DFT results

(210) TaKO3 surface (#221); r2SCAN; surface energy γ: 1.19 J/m²
TaHfSe4 (#12); r2SCAN+rVV10; ωp,a: 2.03 eV; ωp (E ∥ b): 4.47 eV; intraband plasma frequency for c-axis polarisation: 3.92 eV; plasma frequency maximized over polarization directions: 4.47 eV
pyrochlore Ru2Gd2O7; r2SCAN; formation energy per atom: -2.41 eV/atom
AgMgGaTe3 (I-42d); r2SCAN; bulk elastic modulus: 42 GPa
α-ZrSi; r2SCAN; lowest principal value of ρe-ph at 300 K from r2SCAN with any correction for spin-orbit interaction: 19.11 uOhm cm
Sn2AgSc (#123); r2SCAN, for the best-conducting or the mean polarisation (remark: above a zero of ε1 at 1.58 eV that is too damped to count); energy of the first plasmon for the polarisation of highest conductivity or averaged over polarisations: 13.35 eV
MoSr3O6 (#36); r2SCAN; rigidity modulus: 20 GPa; Young modulus: 52 GPa
RuCoSc (#74); r2SCAN; formation energy per atom: -0.34 eV/atom